{"compound": "hydroxylated α-cristobalite SiO₂(101) with 4.9 single silanols per nm²", "system": "reaction O-Cu(dmap)* + H2O → O-Cu(OH)* + Hdmap (co-reactant's ligand exchange; following O-H* + Cu(dmap)2 → O-Cu(dmap)* + Hdmap; the grafted Cu is bonded to one O and one OH of the surface; dmap = 1-dimethylamino-2-propoxo), surface cell area 1.63 nm²", "method": "transition-state theory on HSE06-D3(BJ)//r2SCAN+rVV10", "remark": "r2SCAN+rVV10 missed its lab check on barriers; the products lie above the transition state; the reference surface relaxed to a lower form", "log10 of the rate of crossing the barrier in s⁻¹ (from the gas at 1 Torr, per free site, 100 °C)": -1.6, "log10 of the rate of crossing the barrier in s⁻¹ (from the gas at 1 Torr, per free site, 200 °C)": -0.9, "log10 of the rate of crossing the barrier in s⁻¹ (from the gas at 1 Torr, per free site, 300 °C)": -0.4, "log10 of the rate of crossing the barrier in s⁻¹ (from the gas at 1 Torr, per free site, 400 °C)": 0.0, "log10 of the rate constant of crossing the barrier in s⁻¹ (from the adsorbed state, 100 °C)": 0.7, "log10 of the rate constant of crossing the barrier in s⁻¹ (from the adsorbed state, 200 °C)": 3.3}
{"compound": "Ge(111) terminated with one Br per outermost Ge atom", "system": "etch step (*Ge)3GeBr + H2O(g) → (*Ge)3Ge(OH) + HBr(g) (H2O replacing Br), surface unit cell of 1.25 nm²", "method": "transition-state theory on RPBE//r2SCAN+rVV10", "remark": "r2SCAN+rVV10 missed its lab check on barriers", "log10 of the rate of crossing the barrier in s⁻¹ (from the gas at 1 Torr, per free site, 25 °C)": -29.3, "log10 of the rate of crossing the barrier in s⁻¹ (from the gas at 1 Torr, per free site, 250 °C)": -16.2, "log10 of the rate of crossing the barrier in s⁻¹ (from the gas at 1 Torr, per free site, 600 °C)": -9.2}
{"compound": "Si(100)-(2×1):F with one F per dimer atom", "system": "etch step (*Si)2(*SiF)Si• + SF4(g) → (*Si)2(*SiF)SiF + SF3(g) (the dangling bond taking F from SF4), 1.18 nm² supercell", "method": "transition-state theory on RPBE//r2SCAN+rVV10", "remark": "r2SCAN+rVV10 missed its lab check on barriers; semilocal DFT tends to lower or remove radicals' barriers", "log10 of the rate of crossing the barrier in s⁻¹ (from the gas at 1 Torr, per free site, 25 °C)": -4.8, "log10 of the rate of crossing the barrier in s⁻¹ (from the gas at 1 Torr, per free site, 250 °C)": -1.8, "log10 of the rate of crossing the barrier in s⁻¹ (from the gas at 1 Torr, per free site, 600 °C)": 0.0}